| Formula | Space group | Functional | Result | measured |
|---|---|---|---|---|
| monoclinic TiTa2W2Mo4 | C2/m | r²SCAN | electronic density of states at the Fermi level N(EF) 0.50 per eV per atom | - |
| tetragonal YIrPO | P4/nmm | r²SCAN | per-atom electron population of the occupied Y(4d) states 1.4; centroid of the occupied Y 4d PDOS (EF = 0) -5.06 eV; per-atom electron population of the occupied Ir(5d) states 7.8; centroid of the occupied Ir 5d PDOS (EF = 0) -4.52 eV; per-atom electron population of the occupied P(3p) states 3.5; centroid of the occupied P 3p PDOS (EF = 0) -5.52 eV | - |
| orthorhombic Ba3RhAg2 | Pnma | r²SCAN | mean Bader charge on barium atoms 1.10 e; mean Bader charge on rhodium atoms -1.21 e; mean Bader charge on silver atoms -1.04 e | - |
| As4S5 | P21/m | r²SCAN+rVV10 shifted to the HSE06 gap | refractive index in the long-wavelength limit 2.58; high-frequency dielectric constant 6.68; refractive index at a wavelength of 589 nm 2.79; birefringence Δn at long wavelengths 0.145; birefringence Δn at 589 nm 0.175; lowest photon energy with direct absorption coefficient α_dir ≥ 1 μm⁻¹ 2.81 eV | - |
| monoclinic AgAsS2 | P21 | r²SCAN shifted to the HSE06 gap | refractive index in the long-wavelength limit 2.90; high-frequency dielectric constant 8.40; refractive index at a wavelength of 589 nm 3.34; birefringence Δn at long wavelengths 0.335; birefringence Δn at 589 nm 0.586; lowest photon energy with direct absorption coefficient α_dir ≥ 1 μm⁻¹ 2.05 eV | AgAsS2 (smithite, C2/c): refractive index = 3.27 (at 589 nm, uncertainty 0.09, strongly birefringent); AgAsS2 (trechmannite, R-3): size of the birefringence = 0.05 (at 589 nm) |
| tetragonal ZrMnRu2 | P4/mmm | r²SCAN | net spin moment 0.9 μB per atom | - |
| triclinic Sr2Te2S5 | P-1 | r²SCAN+rVV10 | elastic constant C24 10.0 GPa; elastic constant C25 -5.4 GPa; elastic constant C26 3.8 GPa; elastic constant C34 9.9 GPa; elastic constant C35 -5.1 GPa; elastic constant C36 -0.5 GPa | - |
| tetragonal Ba8Bi4O3 | I4/mmm | r²SCAN+rVV10 | per-atom electron population of the occupied Ba(5p) states 5.9; centroid of the occupied Ba 5p PDOS (EF = 0) -12.66 eV; per-atom electron population of the occupied Bi(6s) states 1.8; centroid of the occupied Bi 6s PDOS (EF = 0) -9.26 eV; per-atom electron population of the occupied Bi(6p) states 4.6; centroid of the occupied Bi 6p PDOS (EF = 0) -0.57 eV | - |
| monoclinic Ag6ZnAl5 | C2/m | r²SCAN | imaginary part of the interband dielectric function at 3 eV 10; imaginary part of the interband dielectric function at 5 eV 3.6 | - |
| rhombohedral Eu2Mo2O7 | R-3m | r²SCAN+U | electronic density of states at the Fermi level N(EF) 0.69 per eV per atom | - |
| monoclinic LaYMn2Si2C | Cm | r²SCAN | Vzz at the C nucleus -2.03 ×10²¹ V/m²; quadrupole asymmetry parameter for carbon 0.48 | - |
| tetragonal CaY2Ru | P4/mmm | r²SCAN | modulus of elasticity in shear 23.4 GPa; E-modulus 60.3 GPa; negative ratio of transverse to axial strain 0.29; mass density 4.63 g/cm³; hydrostatic bulk modulus 46.0 GPa; universal anisotropic index 1.9 | - |